1. uncovered (111) face of copper, Sn atom (bonded to 3 Cu of the surface) of reacted SnI4 (split into I2Sn (on Cu) and 2 × I (on Cu)), at a coverage of 1.14/nm²: r2SCAN+rVV10 (remark: other products may be lower) distance from Sn to the nearest surface Cu atom 2.58 angstrom, d_max(Sn–Cu_surf) 2.89 angstrom, z − z(top heavy atom of the adsorbate-free surface) 2.3 angstrom
2. interstitial H near the a-HfO2/a-In3GaZn2O8 interface, 3.6 Å from interface 2 in a-In3GaZn2O8, bonded to 1 O for q = +1 and to 1 In for q = -1: HISS (remark: one site in one model; one charge is only metastable; the glass itself may hold the carrier; the same calculation in HSE06 missed its lab check) (+1/-1) charge transition level above the VBM of amorphous In3GaZn2O8 3.97 eV
3. gas-phase reaction Y(iBu)3 → Y(iBu)2 + iBu: a collision-limit estimate on ωB97M-V//PBE0-D3(BJ) (remark: not checked against measurements) log₁₀ of the upper-bound high-pressure-limit rate coefficient in s⁻¹ at 200 °C -12.1, log₁₀ of the upper-bound high-pressure-limit rate coefficient in s⁻¹ at 300 °C -6.3, log₁₀ of the upper-bound high-pressure-limit rate coefficient in s⁻¹ at 400 °C -2.3
4. the gas-phase dissociative electron attachment e⁻ + MoOCl(OMe) → MoCl(OMe) + O⁻: PBE0-D3(BJ)//ωB97X-D3(BJ) (remark: not checked against measurements) thermochemical threshold at 0 K 5.14 eV
5. surface reaction ZnF(ads) → Zn(ads) + F(ads) on Ru(0001): harmonic transition-state theory on RPBE//rev-vdW-DF2 log10(kf/s⁻¹) at 200 °C 5.1, log10(kf/s⁻¹) at 300 °C 6.3, log10(kf/s⁻¹) at 400 °C 7.2, log10 of the site-normalized backward rate constant in s⁻¹ at unit coverages, 300 °C 11.1
6. 4H-SiC [P63mc], interstitial C, 4H polytype, charge 0, spin 1, about Cs symmetry, nucleus: Si with 4 C at 1.85 to 1.89 Å, 5.33 Å from the atom with the most spin, mean of 4 alike: DFT-HSE06 spin-up minus spin-down electron count in the atom's Voronoi cell 0.014 electrons, s-orbital spin population in the atom's PAW sphere 0.003 electrons, p-projected spin magnetization within the atom's PAW sphere 0.005 electrons, d-projected spin magnetization within the atom's PAW sphere 0.001 electrons
7. amorphous form of InGaZnO4, O atom (of a hydroxyl; neighbours Zn at 1.97 Å (which has 4 O), Zn at 2.05 Å (5 O); H at 0.965 Å; 0.96 Å from the defect) at interstitial H (charge -1; as a hydroxyl; nearest metals Zn at 2.3 Å, Zn at 2.5 Å, Ga at 2.6 Å, Zn at 2.6 Å and Ga at 2.7 Å): DFT-r2SCAN (remark: such values missed their lab check; a learned potential made the glass; metals trap two of the electrons, and in HSE06 such forms are almost never as stable as charge +1) ¹⁷O quadrupolar coupling constant C_Q -6.88 MHz, asymmetry ηQ of the quadrupole coupling tensor 0.80
8. the aqueous equilibrium [Fe(NO3)(H2O)5]²⁺ ⇌ [Fe(NO3)(OH)(H2O)4]⁺ + H⁺, ligand, in any protonation state: nitrate: r2SCAN-D4/SMD//B3LYP-D4 with no outer waters and a literature proton hydration energy (remark: the same calculation in ωB97M-V/SMD missed its lab check; the method's mean absolute error on like measurements is 4.0 log units; a structure keeps a stray imaginary mode) pK_a at 25 °C -4.0
9. clean (110) facet of Mo, triisobutylaluminium adsorbed, 1.54 nm² periodic slab model: optB88-vdW//r2SCAN+rVV10 (remark: not checked against measurements) molecular ΔE_ads (negative for binding) -2.58 eV
10. OH adsorbed on α-cristobalite SiO2(101) with 2.4 OSiMe3 and 2.4 OH per nm², not dissociated, surface concentration 0.61E14 cm-2: r2SCAN+rVV10 (remark: one of several forms of this termination; at best metastable, as a reacted form is lower in r2SCAN+rVV10) Bader net charge on the adsorbed molecule or its fragments -0.03 e, adsorption-induced vacuum level shift 0.05 eV, unsigned net spin moment of the adsorbate by Hirshfeld population analysis 0.94 Bohr magnetons
11. substitutional defect Pt_Se in an unsupported 1T-PtSe2 sheet one monolayer thick: DFT-HSE06 stable charge state at midgap Fermi level 0.00 e, exclusively stable charge state 0.00 e
12. V_O in a-Ga-Zn-O (Ga:Zn = 5:1), model 4 (174 atoms/cell): DD-PBE0 (remark: a learned potential made the glass; not checked against measurements) E_CBM − ε(+2/0), each charge state in its own ground-state site 1.20 eV
13. neutral Cr atom interacting with a neutral Sr atom in vacuum, pair energy minus the sum of the isolated-atom energies, lowest state found: scalar-relativistic MP2 (remark: not checked against measurements) interaction energy at a separation of 0.35 Å 4249.0 eV, interaction energy at a separation of 0.4 Å 2913.7 eV, interaction energy at a separation of 0.45 Å 2077.0 eV, interaction energy at a separation of 0.5 Å 1527.7 eV, interaction energy at a separation of 0.6 Å 870.3 eV, interaction energy at a separation of 0.7 Å 518.1 eV
14. single Sr atom inserted into an amorphous SiN:H network with 20 at.% H, averaged over the lowest-energy site in each cell: DFT-r2SCAN (remark: not checked against measurements; the glass is a bond-switching model; the guest binds to a flaw of the glass in some cells; a charge between them is left out, as it didn't stay on the guest) transition level (0/+2) above Ev 1.70 eV
15. neutral Ne atom interacting with a neutral In atom in vacuum, lowest state identified, atoms colliding head-on, vs. initial relative kinetic energy: scalar-relativistic Hartree-Fock (remark: not checked against measurements) r_min(E = 1 eV) 2.158 angstrom, r_min(E = 3 eV) 1.811 angstrom, r_min(E = 10 eV) 1.494 angstrom, r_min(E = 30 eV) 1.242 angstrom, r_min(E = 100 eV) 0.975 angstrom, r_min(E = 300 eV) 0.721 angstrom
16. (110)-oriented germanium with hydrogen surface termination outside the reaction site, band of the Ge-H stretch of GeH bonded to three Ge (2 modes per cell) at the reacting site after the step GeH4(g) → GeH3* + H* (at two bonded surface atoms (bare Ge and bare Ge)), slab model with a cell area of 1.4 nm²: DFT-PBEsol (remark: not checked against measurements; the product may have lower forms) IIR per cell (E ⊥ surface) 19 km/mol